Computed values

Task: estimate the r2SCAN on HSE06 geometries result for Al on C's site next to a vacancy of C in C [Fd-3m] (charge 0, spin 1/2, about Cs symmetry, nucleus: C with 3 C at 1.50 to 1.52 Å and 1 Al at 2.02 Å, 3.0 Å from the atom with the most spin, mean of 2 alike) (remark: in a test radical the isotropic part was over 25% off the all-electron value).
Answer: A_iso(¹³C) 9.33 MHz and dipolar ¹³C hyperfine coupling constant T (A∥ = a_iso + 2T) 3.25 MHz

Task: estimate the PBEsol on HSE06 geometries result for Au on Si's site in 3C-SiC [F-43m] (3C polytype, charge +2, spin 1/2, about C3v symmetry, nucleus: C with 3 Si at 1.88 to 1.91 Å and 1 Au at 2.09 Å, 3.45 Å from the atom with the most spin, mean of 3 alike).
Answer: A_iso(¹³C) 2.54 MHz, dipolar ¹³C hyperfine coupling constant T (A∥ = a_iso + 2T) 6.18 MHz and N↑ − N↓ in the atom's Voronoi cell 0.061 electrons